DFT results

(0001)-oriented Ru with a (2×2) superstructure of hcp-bound O (one O per four surface Ru atoms), reaction Hf(MeCp)2Me(OMe) → Hf(MeCp)2(OMe)* + Me* (Hf(MeCp)2Me(OMe) = methoxo(methyl)bis(methylcyclopentadienyl)hafnium), slab cell with a surface area of 1.01 nm²; rev-vdW-DF2//r2SCAN+rVV10 (remark: not checked against measurements); reaction energy (from the separated reactants to the adsorbed products, with the surface annealed) -2.31 eV
amorphous SiO2 with 4.1 OH per nm², reaction O-[C3H9Si]* + TiBr4 → O-TiBr3* + [C3H9Si]Br at a full inhibitor layer of (dimethylamino)trimethylsilane (bound by SiMe3(NMe2) + H* → SiC3H9* + C2H7N; 2.8 per nm²), less one molecule per cell,, 1.45 nm² cell; optB88-vdW//r2SCAN+rVV10 (remark: not checked against measurements; one patch of a glass that a learned potential made; the slab has a lower form); transition-state energy (relative to the separated reactants) 1.42 eV; activation barrier (from the adsorbed state) 2.11 eV; reaction energy (from the separated reactants to the adsorbed products) 0.06 eV; reaction energy (from the separated reactants to the separated products) 0.28 eV
clean Cu(110) surface, reaction [C6H5N]H* + Hf(NMe2)4 → [C6H5N]Hf(NMe2)3* + HNMe2 (Hf(NMe2)4 = tetrakis(dimethylamido)hafnium) at a full inhibitor layer of aniline (bound by aniline → C6H6N* + ½ H2; 3.7 per nm²), less one molecule per cell,, slab cell with a surface area of 1.08 nm²; rev-vdW-DF2//r2SCAN+rVV10 (remark: not checked against measurements); transition-state energy (relative to the separated reactants) -0.31 eV; activation barrier (from the adsorbed state) 0.81 eV; reaction energy (from the separated reactants to the adsorbed products) -0.35 eV; reaction energy (from the separated reactants to the separated products) -0.42 eV
clean TiN (100) facet, reaction [C6H6N]* + Mo(CO)6 → [C6H6N]Mo(CO)5* + CO at a full inhibitor layer of aniline (bound by aniline → C6H6N* + ½ H2; 4.5 per nm²), less one molecule per cell,, 1.78 nm² supercell, gas pressure 10 Pa; transition-state theory on r2SCAN+rVV10 (remark: not checked against measurements; with estimated vibrations); log10 of the reverse rate constant in s⁻¹ (250 °C) 8.6; log10 of the reaction probability per collision (250 °C) -15.2
a-HfO₂ with a surface OH coverage of 6.7 per nm², trimethylgallium adsorbed on a full inhibitor layer of (dimethylamino)trimethylsilane (bound by SiMe3(NMe2) + H* → SiC3H9* + C2H7N; 2.5 per nm²), 1.19 nm² supercell, gas pressure 10 Pa; transition-state theory on HSE06-D3(BJ)//r2SCAN+rVV10 (remark: not checked against measurements; one patch of a glass that a learned potential made; with estimated vibrations); log10 of the equilibrium fractional coverage by the intact molecule, ignoring reactions (250 °C) -8.2
clean W(110) surface, reaction HfCp(NMe2)3 → Hf(C5H5)(NMe2)2* + NMe2* (HfCp(NMe2)3 = (cyclopentadienyl)tris(dimethylamido)hafnium) at a full inhibitor layer of hexanethiol (bound by HexSH → C6H13S* + ½ H2; 6.1 per nm²), 1.48 nm² supercell, gas pressure 10 Pa; transition-state theory on rev-vdW-DF2//r2SCAN+rVV10 (remark: not checked against measurements; a structure isn't fully relaxed; a surface atom is drawn up, over an unknown barrier; from a constrained structure, not a true saddle; with estimated vibrations); log10 of the rate constant of the reaction from the adsorbed state in s⁻¹ (250 °C) -93.4
H/Ge(100)-(2×1) at one H per dimer atom, reaction B2H6 → B2H5* + H* (with further changes of bonds), 1.28 nm² supercell, gas pressure 10 Pa; transition-state theory on rev-vdW-DF2//r2SCAN+rVV10 (remark: this method missed its lab check on sticking probabilities; a lower path may exist; with estimated vibrations); log10 of the rate constant of the reaction from the adsorbed state in s⁻¹ (250 °C) -13.4
amorphous Si2N2O with 1.7 NH2, 3.4 OH and 3.4 NH per nm², reaction O-H* + Hf(OtBu)4 → O-Hf(OtBu)3* + tBuOH (Hf(OtBu)4 = tetrakis(tert-butoxo)hafnium), 1.18 nm² cell; HSE06-D3(BJ)//r2SCAN+rVV10 (remark: not checked against measurements; its edge-sharing tetrahedra may be unusually reactive; one patch of a glass that a learned potential made; the slab has a lower form); reaction energy (from the separated reactants to the adsorbed products) -1.26 eV; reaction energy (from the separated reactants to the separated products) -1.12 eV; reaction energy (from the separated reactants to the separated products, with the surface annealed) -1.22 eV; desorption energy of the gaseous product 0.14 eV